Pb$_4$SnTe$_5$ (R$\bar{3}$m), (11$\bar{2}$0) facet, 9.1 Å thick layer by PET-MAD-S 1.6 (machine-learned potential) => surface energy γ 0.26 J/m²
Al$_2$PAs (R3m), (11$\bar{2}$0) facet, 11.9 Å thick layer by SevenNet-l3i5 (machine-learned potential) => surface energy γ 0.75 J/m²
LiBiO3 (R-3c), (11-20) surface, 8.2 Å film by MACE-MPA-0 (machine-learned potential) => surface energy γ 0.85 J/m²
BaThTe$_4$ (C2/m), (110) facet, 11.4 Å thick layer by r2SCAN+D4 (remark: doubtful: it includes the strain energy of another functional's geometry) => surface energy γ 0.61 J/m²
Na$_5$Cl$_4$Br (R$\bar{3}$m), (11$\bar{2}$0) facet, 4.0 Å thick layer by PBEsol => surface energy γ 0.29 J/m²
CoPtNi (P4/nmm), (100) facet, 5.3 Å thick layer by PBE (remark: doubtful: it includes the strain energy of another functional's geometry) => surface energy γ 1.95 J/m²
In$_2$CS (R3m), (11$\bar{2}$0) facet, 9.6 Å thick layer by r²SCAN => surface energy γ 0.89 J/m²
Si$_2$CGe (P3m1), (11$\bar{2}$0) facet, 8.5 Å thick layer by PBE (remark: doubtful: it includes the strain energy of another functional's geometry) => surface energy γ 0.20 J/m²
orthorhombic Ti$_3$Sn, (001) facet, 7.0 Å thick layer by PET-MAD-S 1.6 (machine-learned potential) => surface energy γ 1.74 J/m²
TiWAsP (Imm2), (010) facet, 8.3 Å thick layer by PBEsol => surface energy γ 2.40 J/m²
Li$_2$ClF (P4/mmm), (110) facet, 9.5 Å thick layer by PBEsol+D3(BJ) (remark: doubtful: the cells may differ in a second way, such as a distortion that only some of them made, so their differences needn't come from the stated change) => surface energy γ 0.21 J/m²
Cd$_5$Se$_4$Te (I$\bar{4}$m2), (100) facet, 8.9 Å thick layer by PBE => surface energy γ 0.24 J/m²
C14 HfAl$_2$, (10$\bar{1}$0) facet, 13.5 Å thick layer by PBE (remark: doubtful: it includes the strain energy of another functional's geometry) => surface energy γ 1.77 J/m²
AlInO3 (P63/mmc), (10-10) surface, 5.7 Å film by PBE => surface energy γ 0.76 J/m²
hcp silver, (0001) facet, 7.1 Å thick layer by r²SCAN => surface energy γ 0.94 J/m²; vs experiment: Ag (Fm-3m): mean surface energy = 1.1 J/m² (solid-vapour, at the melting point)
InGaSTe (Pmn2$_1$), (100) facet, 8.2 Å thick layer by LDA => surface energy γ 0.30 J/m²